Calculated properties

Within HSE06, Cs$_2$Ac$_2$NpSe$_6$ [C2/m, #12] is found to have a calculated E$_g$ of 2.5 eV.
Within r2SCAN+rVV10 shifted to the HSE06 gap, GaGeAsSe [P3m1] is found to have a n(0) of 3.07, a high-frequency dielectric constant ε$_∞$ of 9.41, a RI at 589 nm of 3.52, a long-wavelength Δn of 0.099, a refractive-index anisotropy at 589 nm of 0.145 and a photon energy hν at the 1 per micron onset of direct absorption of 1.44 eV.
Within r2SCAN, Hf2Ni3Cu2 [C2/m] is found to have a 450 nm reflectance of 53 %, a 550 nm reflectance of 55 %, a 633 nm reflectance of 58 % and a 650 nm reflectance of 60 %.
Sr$_2$Al$_3$Si$_4$ [Cmce, #64] was studied in r2SCAN, where its bare Drude plasma energy equals 3.51 eV, its minimum unscreened plasma energy over polarizations equals 2.04 eV, its lowest plasmon energy equals 14.33 eV, its solar absorptance at zero transmittance equals 39 %, its visible transmittance T$_{vis}$ at a film thickness of 10 nm equals 16 % and its hyperbolic bandwidth equals 0.28 eV.